Simulation summary

Calculations on the Ru (11-23) GB with S interstitials at sites 1 and 2 with r2SCAN yield a segregation energy per point defect of -2.51 eV, an excess volume per unit area of 1.07 Å and a resistance-area product of 0.8496 fΩ m². Calculations on a Σ9(114) grain boundary in Mo with S in hole 1 and S in hole 2 and C for its tight atom with PET-MAD (a learned potential) yield a segregation energy per point defect of -1.66 eV and an excess volume per unit area of 2.31 Å. Calculations on a Σ5(210) grain boundary in Rh with P in hole 1, in a 2-fold cell with PET-MAD (a learned potential) yield a segregation energy per point defect of -2.10 eV, a γGB of 0.328 J/m^2 and an excess volume per unit area of 0.616 Å. With LDA (VASP, on a learned potential's structure, grain ang: 15, relaxed ang: 10), we obtain for a Σ3(112) grain boundary in Mo with N in hole 1 a segregation energy per point defect of -1.67 eV and a γGB of -1.62 J/m^2. With r2SCAN (our DFT code, relaxing), we obtain for a Σ5(310) GB in Mo with S substituted at the compressed site a segregation energy per point defect of -2.78 eV, an excess volume per unit area of 0.790 Å and a resistance-area product of 1.434 fΩ m². With r2SCAN (our DFT code, mesh ang: 32), we obtain for a Σ9(221) CSL boundary in Co with P inserted interstitially at site 1 a segregation energy per point defect of -0.487 eV and a γGB of 0.888 J/m^2. Calculations on the Cu Σ17(410) GB + 2 Cu vacancies (roomy site and tight site) with r2SCAN (our DFT code, relaxing) yield a segregation energy per point defect of -0.337 eV, an excess volume per unit area of 0.871 Å and a resistance-area product of 0.2663 fΩ m². Calculations on a Σ3(111) GB in Cu with S segregated to the large-volume substitutional site and the small-volume site left vacant in a 7-fold supercell with r2SCAN yield a segregation energy per point defect of -0.302 eV, a γGB of 0.267 J/m^2, an excess volume per unit area of 0.527 Å and a resistance-area product of 0.4076 fΩ m². Calculations on the Σ27(115) boundary of Ir co-doped with P (interstitial site 1) and Si (interstitial site 3) with PET-MAD (a learned potential) yield a segregation energy per point defect of -1.41 eV, a γGB of 0.307 J/m^2 and an excess volume per unit area of 0.832 Å. With r2SCAN (our DFT code, on a learned potential's structure, mesh ang: 32), we obtain for a (10-15) grain boundary in Ru with C in hole 1 and C in hole 2 and O for its tight atom a segregation energy per point defect of -1.37 eV and a γGB of -0.0384 J/m^2. Calculations on a Σ3(111) grain boundary in Mo, second form, with its tight atom taken out, in a 2-fold cell with PET-MAD (a learned potential) yield a segregation energy per point defect of -2.70 eV, a γGB of 2.14 J/m^2 and an excess volume per unit area of 0.224 Å. With PET-MAD (a learned potential), we obtain for the Ru (10-15) GB with a vacancy at the compressed site (2× supercell) a segregation energy per point defect of -0.882 eV, a γGB of 1.98 J/m^2 and an excess volume per unit area of 0.272 Å. With r2SCAN (VASP, on a learned potential's structure, mesh ang: 32), we obtain for a (10-12) grain boundary in Ru with C in hole 3 a segregation energy per point defect of -0.0828 eV. With PET-MAD (a learned potential), we obtain for a Σ17(410) grain boundary in Mo, second form, with C in hole 1 and C in hole 2 and O for its tight atom a segregation energy per point defect of -2.07 eV and an excess volume per unit area of 0.499 Å. Calculations on a Σ7(123) grain boundary in W with F in hole 3, in a 2-fold cell with PET-MAD (a learned potential) yield a segregation energy per point defect of -3.23 eV and an excess volume per unit area of 0.516 Å. Calculations on a Σ5(210) grain boundary in Cu (second structure) with C at interstitial site 2 and O substituted at the loose site with PET-MAD (a learned potential) yield a segregation energy per point defect of -0.7 eV, a γGB of 0.272 J/m^2 and an excess volume per unit area of 0.857 Å. With PET-MAD (a learned potential), we obtain for a Σ = 7 (123) iridium grain boundary with one chlorine solute atom on its most confined substitutional site a segregation energy per point defect of -1.51 eV, a γGB of 0.552 J/m^2 and an excess volume per unit area of 0.937 Å. With PET-OMATPES (a learned potential), we obtain for the Co Σ5(210) GB (2× cell) with N_i (site 1) + S_Co (tight site) a segregation energy per point defect of -0.797 eV, a γGB of 0.587 J/m^2 and an excess volume per unit area of 0.760 Å. Calculations on a Σ3(111) grain boundary in W with S for its tight atom with r2SCAN (VASP, on a learned potential's structure, coarse mesh) yield a segregation energy per point defect of -3.09 eV and a γGB of -0.153 J/m^2. Calculations on the Σ5(310) CSL boundary of Cu (cell enlarged 2-fold) hosting O in interstitial cavity 1 with PET-MAD (a learned potential) yield a segregation energy per point defect of -0.838 eV and an excess volume per unit area of 0.402 Å. With LDA (Quantum ESPRESSO, on a learned potential's structure), we obtain for a Σ17(410) grain boundary in Cu with C in hole 1 and C in hole 2 and C in hole 3 and C for its roomy atom a segregation energy per point defect of -1.21 eV and a γGB of -1.93 J/m^2. Calculations on a Σ5(310) grain boundary in Cu with S in hole 1 and O in hole 2 with PET-MAD (a learned potential) yield a segregation energy per point defect of -1.12 eV, a γGB of -0.84 J/m^2 and an excess volume per unit area of 1.30 Å. With r2SCAN, we obtain for the Σ5(310) CSL boundary of Mo (cell enlarged 2-fold) hosting C in interstitial cavity 1 a segregation energy per point defect of -2.54 eV, a γGB of 0.543 J/m^2, an excess volume per unit area of 0.351 Å and a resistance-area product of 1.007 fΩ m². Calculations on a Σ5(310) grain boundary in W with B in hole 1 and its tight atom taken out with PET-MAD (a learned potential) yield a segregation energy per point defect of -2.07 eV, a γGB of 1.17 J/m^2 and an excess volume per unit area of 0.984 Å. With r2SCAN, we obtain for a Σ5(310) GB in Mo with P substituted at the compressed site a segregation energy per point defect of -2.40 eV, an excess volume per unit area of 0.767 Å and a resistance-area product of 1.185 fΩ m². Calculations on a Σ5(310) GB in Rh with Si substituted at the compressed site with PET-MAD (a learned potential) yield a segregation energy per point defect of -0.138 eV, a γGB of 1.25 J/m^2 and an excess volume per unit area of 0.858 Å. Calculations on a Ru (20-21) grain boundary with Cl at interstitial site 1 and C at interstitial site 3 with PET-MAD (a learned potential) yield a segregation energy per point defect of -0.555 eV and an excess volume per unit area of 0.925 Å. With PET-MAD (a learned potential), we obtain for a (20-23) grain boundary in Ru with O in hole 1 and O in hole 2 and O for its tight atom a segregation energy per point defect of -1.74 eV, a γGB of -1.26 J/m^2 and an excess volume per unit area of 0.846 Å. With r2SCAN, we obtain for the P-doped Ir Σ3(112) grain boundary (interstitial site 1) a segregation energy per point defect of -1.54 eV, a γGB of -0.416 J/m^2, an excess volume per unit area of 0.786 Å and a resistance-area product of 0.6811 fΩ m². Calculations on a Σ11(332) grain boundary in Mo with O for its roomy atom with PET-MAD (a learned potential) yield a segregation energy per point defect of -0.799 eV and an excess volume per unit area of 0.935 Å. Calculations on a Σ = 19 (331) grain boundary in Cu with Si inserted into cavity 1 with PET-MAD (a learned potential) yield a segregation energy per point defect of -0.0701 eV, a γGB of 0.831 J/m^2 and an excess volume per unit area of 1.10 Å. Calculations on the Rh Σ13(320) GB with substitutional N at the small-volume site with r2SCAN (VASP, on a learned potential's structure, coarse mesh) yield a segregation energy per point defect of 0.0335 eV and a γGB of 1.60 J/m^2.